Sc₄Be₃Si₅ (space group No. 187) by r²SCAN → formation energy per atom -0.62 eV/atom
Ti₃TaO₈ (112) surface (space group No. 115) by r²SCAN → workfunction 4.35 eV